Q: What does the study of a defect (r2SCAN, against HSE06's band edges) give for a H_{i} center in orthorhombic ZrTaN3 in Pnma?
A: The E_form (mid-gap Fermi level, growth conditions favoring the defect) is 0.55 eV.

Task: estimate the DFT (r2SCAN) result for Mg4Pd3Sb4 in P-43m.
Answer: volume 22.1 Å^3/atom